DFT results

A surface O atom (bonded to Si, and to Hf of the adsorbate; level with the adsorbate-free surface's top heavy atom) beside the adsorbed product of the step O-H* + HfCl4 → O-HfCl3* + HCl on amorphous SiO₂ surface at a coverage of 4.1 OH per nm² (0.69 nm⁻² coverage) was studied in HSE06 ΔSCF on r2SCAN+rVV10 geometries (remark: its lab check passed, but had no case like this; one small patch, and a learned potential made the glass; the surface is metastable, as it has a lower form; the product may have lower forms), where its core-level O 1s binding energy (from the vacuum level of the adsorbate-free surface, calibrated to one measured line) equals 537.10 eV and its core-level O 1s binding-energy shift (relative to the substrate's own line) equals -1.07 eV. Within HSE06 ΔSCF on r2SCAN+rVV10 geometries, a surface O atom (bonded to Zn, and to Ta of the adsorbate; 0.3 Å below the adsorbate-free surface's top heavy atom) beside reacted Ta(NMe2)5 (split into C8H24N4Ta (on Ga and O) and C2H6N (on Ga)) on bare amorphous InGaZnO4 (coverage 0.86 per nm²) (remark: its lab check passed, but had no case like this; one small patch, and a learned potential made the glass; other products may be lower) is found to have a core-level O 1s binding energy (from the vacuum level of the adsorbate-free surface, calibrated to one measured line) of 535.63 eV and a core-level O 1s binding-energy shift (relative to the substrate's own line) of -0.41 eV. Within r2SCAN ΔSCF on r2SCAN+rVV10 geometries, an O atom (in C2H3O; bonded to C, and to Ru of the surface) of reacted MeCHO (split into C2H3O (on Ru) and H (on Ru)) on Ru(0001) (clean surface) (0.99 nm⁻² coverage) (remark: other products may be lower) is found to have a core-level O 1s binding energy (from the Fermi level, calibrated to one measured line) of 530.87 eV. A surface O atom (bonded to 2 Ta, and to Ti of the adsorbate; 1.7 Å below the adsorbate-free surface's top heavy atom) beside the adsorbed product of the step O-H* + Ti(NMe2)4 → O-Ti(NMe2)3* + HNMe2 on amorphous Ta2O5 with 4.7 OH per nm² (coverage 0.79 per nm²) was studied in HSE06 ΔSCF on r2SCAN+rVV10 geometries (remark: its lab check passed, but had no case like this; one small patch, and a learned potential made the glass; the surface is metastable, as it has a lower form; the product may have lower forms), where its core-level O 1s binding energy (from the vacuum level of the adsorbate-free surface, calibrated to one measured line) equals 535.12 eV and its core-level O 1s binding-energy shift (relative to the substrate's own line) equals -0.20 eV. Within r2SCAN ΔSCF on r2SCAN+rVV10 geometries, a surface O atom (bonded to 3 Hf, and to Si of the adsorbate; 1.0 Å below the adsorbate-free surface's top heavy atom) beside the adsorbed product of the step O-H* + Si(nPr)Cl3 → O-Si(nPr)Cl2* + HCl on hydroxylated monoclinic HfO2(-111), with 2.3 terminal OH and 2.3 bridging OH per nm² (coverage 0.76 per nm²) (remark: its lab check passed, but had no case like this; the product may have lower forms) is found to have a core-level O 1s binding energy (from the vacuum level of the adsorbate-free surface, calibrated to one measured line) of 535.72 eV, a core-level O 1s binding-energy shift (relative to the substrate's own line) of 0.51 eV, an initial-state part of the O 1s shift (relative to the substrate's own line) of 0.25 eV and a final-state (screening) part of the O 1s shift (relative to the substrate's own line) of 0.26 eV. Within r2SCAN ΔSCF on r2SCAN+rVV10 geometries, a surface O atom (bonded to H and Zr, and to Ru of the adsorbate; 0.4 Å above the adsorbate-free surface's top heavy atom) beside intact adsorbed RuO4 on hydroxylated monoclinic ZrO2(-111), with 4.5 bridging OH per nm² (coverage 0.75 per nm²) (remark: its lab check passed, but had no case like this; a bond of the surface opens) is found to have a core-level O 1s binding energy (from the vacuum level of the adsorbate-free surface, calibrated to one measured line) of 536.12 eV, a core-level O 1s binding-energy shift (relative to the substrate's own line) of 1.46 eV, an initial-state part of the O 1s shift (relative to the substrate's own line) of 0.53 eV and a final-state (screening) part of the O 1s shift (relative to the substrate's own line) of 0.93 eV. Within r2SCAN ΔSCF on r2SCAN+rVV10 geometries, a surface O atom (bonded to 4 Al; 0.9 Å below the surface's top heavy atom; one of 10 alike) of clean α-Al₂O₃(1-102) surface is found to have a core-level O 1s binding energy (from the vacuum level, calibrated to one measured line) of 536.36 eV, a core-level O 1s binding-energy shift (relative to the substrate's own line) of 0.35 eV, an initial-state part of the O 1s shift (relative to the substrate's own line) of 0.27 eV and a final-state (screening) part of the O 1s shift (relative to the substrate's own line) of 0.08 eV. An O atom (in C5MoO5; bonded to C; O-C 1.13 Å) of reacted Mo(CO)6 (split into C5MoO5 (on Ir and O) and CO (on Ir)) on Ir(111), with a quarter layer of O in fcc hollows (2×2) (coverage 0.98 per nm²) was studied in r2SCAN ΔSCF on r2SCAN+rVV10 geometries (remark: its lab check passed, but had no case like this; other products may be lower; a charge-transfer final state, so the main line may lie higher), where its core-level O 1s binding energy (from the Fermi level, calibrated to one measured line) equals 532.71 eV. Within RPBE ΔSCF on r2SCAN+rVV10 geometries, an O atom (bonded to 3 Co of the surface; one of 2 alike) of reacted O2 (split into 2 × O (on Co)) on Co(0001) (clean surface) (1.19 nm⁻² coverage) (remark: other products may be lower) is found to have a core-level O 1s binding energy (from the Fermi level, calibrated to one measured line) of 529.50 eV. An O atom (bonded to Mo, and to 3 W of the surface) of intact adsorbed MoO2Cl2 on W(110) (clean surface) (0.88 nm⁻² coverage) was studied in PBEsol ΔSCF on r2SCAN+rVV10 geometries (remark: its lab check passed, but had no case like this; partly dissociated, with a bond stretched by over 18%; at best metastable, as a reacted form is lower), where its core-level O 1s binding energy (from the Fermi level, calibrated to one measured line) equals 531.36 eV.